Simulation summary

With DD-PBE0, we obtain for interstitial oxygen in amorphous indium gallium zinc oxide (In:Ga:Zn = 2:3:1) (where the defect of charge 0 is a peroxide species, first O coordinated to Ga at 1.97 Å and In at 2.33 and 2.57 Å, second to In at 2.28 and 2.43 Å) (remark: a learned potential made the glass; not checked against measurements, and a related check on crystals missed; a single hole may be bound too weakly; one site in one model) a trap depth Ec − Et (0/-) of 1.37 eV, a trap depth Ec − Et (-/2-) of 1.90 eV, a trap level Et − Ev (0/-) of 2.48 eV and a trap level Et − Ev (-/2-) of 1.94 eV.
Calculations on F on O's site in amorphous In-Ga oxide (In:Ga = 1:5) (at an O site originally bonded to Ga at 1.84 Å, Ga at 1.87 Å, In at 2.09 Å) with DD-PBE0 (remark: a learned potential made the glass; not checked against measurements; one site in one model; one of its charges may have a lower form; includes a lasting rearrangement of the glass) yield a trap depth Ec − Et (+/-) of -0.10 eV.
Calculations on interstitial H in amorphous In-Si oxide (In:Si = 14:1) (152-atom sample no. 6) with HSE06 (relaxed in HSE06) (remark: a learned potential made the glass; not checked against measurements; the RPA puts such levels lower in energy) yield a depth of the (+1/-1) level below the conduction band edge with each charge state at its most stable site and only the hydride counted at -1 of -1.47 eV.
With DD-PBE0, we obtain for a substitutional fluorine impurity (F_O) in amorphous In-Ga-Zn-O of composition In:Ga:Zn = 10:1:1 (oxygen site, original nearest neighbors: Zn 2.03 Å, In 2.13 Å, In 2.16 Å, In 2.37 Å) (remark: a learned potential made the glass; not checked against measurements; one site in one model; one of its charges may have a lower form; includes a lasting rearrangement of the glass) a trap depth Ec − Et (+/-) of -0.46 eV.
With DFT-HSE06, we obtain for interstitial Mg (Mg_i) in monoclinic ordered Ga0.125Al0.875N in Cm (ordered phase of the alloy) (remark: a lower state may be missing; the carriers may be the host's own; the host's gap may be too narrow; this method missed its lab check) a trap depth Ec − Et (2+/0) of 1.04 eV.
Calculations on O-site F in amorphous Ga-Zn mixed oxide ([Ga]:[Zn] = 1:1) (O site originally coordinated by two Ga at 1.84 and 1.89 Å and one Zn at 1.91 Å) with DD-PBE0 (remark: a learned potential made the glass; not checked against measurements; one site in one model; one of its charges may have a lower form; includes a lasting rearrangement of the glass) yield a trap depth Ec − Et (+/-) of 0.36 eV.
With HISS, we obtain for O-site N in amorphous In-Zn mixed oxide ([In]:[Zn] = 1:2) (O site coordinated by two Zn (1.94, 2.32 Å) and two In (2.17, 2.17 Å) in the pristine host) (remark: a learned potential made the glass; not checked against measurements, and a related check on crystals missed; one site in one model; includes a lasting rearrangement of the glass) a trap depth Ec − Et (+/-) of 1.07 eV and a trap level Et − Ev (+/-) of 1.93 eV.
With DFT-HSE06, we obtain for the O2 interstitial in amorphous In-Zn oxide with a cation ratio of In:Zn = 1:1 (at a site beside a void where it rests at charge 0 as a triplet O2 molecule, with O bonded to Zn at 2.30 Å, In at 2.46 Å, and O bonded to Zn at 2.47 Å) (remark: a learned potential made the glass; not checked against measurements, and a related check on crystals missed; one site in one model; includes a lasting rearrangement of the glass) a trap depth Ec − Et (-/2-) of 0.83 eV.
With DD-PBE0, we obtain for a single F-for-O substitution in an amorphous InGaZnO4 model obtained by cooling at 270 K ps⁻¹ (O site, d(O–Ga) = 1.90, 2.04 Å and d(O–In) = 2.12, 2.30 Å in the pristine structure) (remark: a learned potential made the glass; not checked against measurements; one site in one model; one of its charges may have a lower form; includes a lasting rearrangement of the glass) a trap depth Ec − Et (+/-) of -0.60 eV.
Calculations on oxygen interstitial (O_i) in amorphous In-Ga oxide with In:Ga = 3:1 (at a site where it relaxes in charge state 0 to a peroxide ion, with O–In bonds of 2.09 and 2.23 Å on one O and 2.20 and 2.22 Å on the other) with DFT-r2SCAN (remark: a learned potential made the glass; not checked against measurements, and a related check on crystals missed; the RPA puts such levels lower in energy; one site in one model) yield a trap depth Ec − Et (0/2-) of 0.50 eV.
Calculations on an O vacancy filled by one H in amorphous In-Si-Zn oxide, In:Si:Zn atomic ratio 3:1:2 (per-site values, averaged) with DFT-HSE06 (remark: a learned potential made the glass; not checked against measurements; the RPA puts such levels lower in energy; some of its traps are shallow in r2SCAN, and may ionise in a larger cell; at some sites another trap is over 1 eV lower) yield a trap depth Ec − Et (+/-) of -0.61 eV and an EC − ε(+1/-1) after any downhill hop in each charge state of -0.78 eV.
With DD-PBE0, we obtain for an H-occupied O vacancy in amorphous In-Si oxide with In:Si = 5:1 (per-site values, averaged) (remark: a learned potential made the glass; not checked against measurements; some of its traps are shallow in r2SCAN, and may ionise in a larger cell; leaves out sites that trap nothing; at some sites another trap is over 1 eV lower) a trap depth Ec − Et (+/-) of -0.60 eV and an EC − ε(+1/-1) after any downhill hop in each charge state of -0.77 eV.